First-principles data

Substitutional Mg on the Li site in KLiCu2Br4 (I222) (1 out of 4) was studied in r2SCAN, where its substitution energy equals 2.20 eV.

Within r2SCAN, substitutional P on the Te site in a sheet of GeTiTe3 (1 out of 24) (remark: doubtful: the cells may be in different spin or electronic states, so their differences needn't come from the stated change) is found to have a substitution energy of 0.64 eV.

Substitutional Te on the Se site in MgZn3Se4 (P-43m) (1 out of 16) was studied in SevenNet-l3i5 (machine-learned potential), where its substitution energy equals 0.66 eV.

S substituting for N in Ti3InN (Cmmm) (1 in 6) was studied in r2SCAN, where its substitution energy equals 1.78 eV.